Simulation summary

Task: estimate the r²SCAN+rVV10 result for Co1 Fe1 Hf1 Si2 (space group I-4m2, No. 119).
Answer: D(E) averaged from about 0.4 eV below to about 0.4 eV above EF 0.451 states/eV per atom

Q: What does LDA give for a neutral Sn-on-Se antisite in AgSn2TeSe3 (space group R-3m) (28-atom cell)?
A: The D(E) averaged from about 0.4 eV below to about 0.4 eV above EF is 0.345 states/eV per atom.